Calculated properties

lanthanum nickel antimonide (LaNiSb) (P6$_{3}$/mmc, #194), (11$\bar{2}$0) slab, thickness t = 8.7 Å; DFT-PBEsol; γ$_{surf}$: 1.2 J/m2
YRhGe (Pnma), (110) surface, 3.6 Å film; HISS (remark: doubtful: it includes the strain energy of another functional's geometry); γ$_{surf}$: 1.6 J/m2
Zr2PdSi2 (Immm), (100) surface, 7.6 Å film; r2SCAN+SOC (remark: doubtful: it includes the strain energy of another functional's geometry); γ$_{surf}$: 2.2 J/m2
magnesium cadmium mercury sulfide (MgCd$_{2}$Hg$_{2}$S$_{5}$) (Imm2, #44), (100) slab, thickness t = 8.2 Å; PBEsol+D3 (remark: doubtful: it includes the strain energy of another functional's geometry); γ$_{surf}$: 0.6 J/m2
iridium zinc boride (Ir$_{2}$Zn$_{2}$B) (P4/mbm, #127), (100) slab, thickness t = 11.3 Å; DFT (LDA) (remark: doubtful: it includes the strain energy of another functional's geometry); γ$_{surf}$: 3.2 J/m2
KNaLaNbO5 (P4/nmm), (100) surface, 5.8 Å film; hybrid DFT (HSE06); γ$_{surf}$: 0.8 J/m2
Sc4ZrN4 (I4/m), (100) surface, 10.7 Å film; hybrid DFT (HSE06) (remark: doubtful: it includes the strain energy of another functional's geometry); γ$_{surf}$: 2.0 J/m2
BaPt3 (R-3m), (11-20) surface, 4.5 Å film; HSEsol+SOC (remark: doubtful: it includes the strain energy of another functional's geometry); γ$_{surf}$: 1.5 J/m2
intermetallic WRu$_{2}$Zn (Fm$\bar{3}$m, #225), (110) slab, thickness t = 6.4 Å; PET-OMat-S (machine-learned potential); γ$_{surf}$: 2.4 J/m2
Zr$_{4}$CN$_{3}$ (P$\bar{3}$m1, #164), (11$\bar{2}$0) slab, thickness t = 4.8 Å; HISS (remark: doubtful: it includes the strain energy of another functional's geometry); γ$_{surf}$: 2.9 J/m2
hafnium zirconium niobium nitride (HfZr$_{3}$NbN$_{5}$) (I4mm, #107), (110) slab, thickness t = 6.8 Å; optPBE-vdW (remark: doubtful: it includes the strain energy of another functional's geometry); γ$_{surf}$: 1.6 J/m2
intermetallic RhInBi (F$\bar{4}$3m, #216), (110) slab, thickness t = 11.4 Å; r2SCAN+SOC; γ$_{surf}$: 0.7 J/m2
Fr2TlAlF6 (Fm-3m), (110) surface, 6.4 Å film; PET-MAD-S 1.6 (machine-learned potential); γ$_{surf}$: 0.3 J/m2
indium gallium phosphide (In$_{5}$GaP$_{6}$) (C2, #5), (100) slab, thickness t = 12.3 Å; DFT (LDA) (remark: doubtful: it includes the strain energy of another functional's geometry); γ$_{surf}$: 0.8 J/m2
rubidium potassium silver antimonide (Rb$_{3}$K$_{2}$AgSb$_{2}$) (R$\bar{3}$m, #166), (10$\bar{1}$0) slab, thickness t = 8.7 Å; MS-B86bl (remark: doubtful: it includes the strain energy of another functional's geometry); γ$_{surf}$: 0.3 J/m2
bismuth manganese selenide (BiMnSe$_{3}$) (P2$_{1}$/m, #11), (100) slab, thickness t = 12.0 Å; DFT (LDA) (remark: doubtful: it includes the strain energy of another functional's geometry); γ$_{surf}$: 0.5 J/m2
Ag2CuIn4 (C2/m), (100) surface, 11.9 Å film; DFT (LDA) (remark: doubtful: it includes the strain energy of another functional's geometry); γ$_{surf}$: 1.0 J/m2
lead cadmium sulfide (PbCd$_{3}$S$_{4}$) (Cm, #8), (010) slab, thickness t = 8.4 Å; PET-OMAD-S (machine-learned potential); γ$_{surf}$: 0.3 J/m2
hafnium gallium tin nitride (Hf$_{4}$GaSnN$_{2}$) (P$\bar{6}$m2, #187), (11$\bar{2}$0) slab, thickness t = 6.4 Å; PET-OMAD-S (machine-learned potential); γ$_{surf}$: 1.7 J/m2
titanium tantalum aluminum nitride (TiTaAlN) (P$\bar{6}$m2, #187), (11$\bar{2}$0) slab, thickness t = 4.5 Å; DFT-PBEsol; γ$_{surf}$: 2.5 J/m2
MnFe2Pt2Ni (P4/mmm), (110) surface, 7.6 Å film; vdW-DF2 (remark: not the ground state; doubtful: it includes the strain energy of another functional's geometry); γ$_{surf}$: 1.4 J/m2
intermetallic NbMo (Pm$\bar{3}$m, #221), (110) slab, thickness t = 9.0 Å; DFT (r2SCAN); γ$_{surf}$: 2.7 J/m2
In2AlTe4 (I-42m), (101) surface, 17.0 Å film; DFT-PBEsol; γ$_{surf}$: 0.3 J/m2
radium gallium arsenide (RaGaAs) (P3m1, #156), (11$\bar{2}$0) slab, thickness t = 13.1 Å; hybrid DFT (HSE06); γ$_{surf}$: 0.4 J/m2